DFT results

[r2SCAN] La2S3 in P-3m1: frequency of the lowest Γ-point optical mode (negative values denote imaginary frequencies) = 77.32 cm^-1, mean high-frequency relative permittivity = 6.207, zero-frequency electronic refractive index (directional average) = 2.491, ne − no = -0.038; vs measured: La2S3 (phase not stated): refractive index 2.85 (at 589 nm); La2S3 (γ, Th3P4-defect structure, I-43d): electronic permittivity 7
[r2SCAN] Ag4CuAu3As4 in I-42m: frequency of the lowest Γ-point optical mode (negative values denote imaginary frequencies) = 18.64 cm^-1